DFT results

crystal & system & theory & change in vacuum level on surface modification, aligned to the potential in the slab interior [eV] \\
\hline
a rearranged form of bare monoclinic HfO2(001), after replacing 0.9 O per nm² by S & 1.05 nm² cell & HSE06//r²SCAN+rVV10 & 0.12 \\